Crystal & Symmetry & Case & experiment & Functional & Calculated band-gap energy [eV] \\
\hline
NiAu$_4$Ag(101) & P4/mmm & 11.1 Å film & - & r2SCAN+rVV10 & 0.00 \\
RuGa$_2$(001) & Fddd & 10.8 Å film & bulk RuGa2 (Fddd): optical gap = 0.85 eV (300 K, direct) & hybrid DFT (HSE06) & 0.00 \\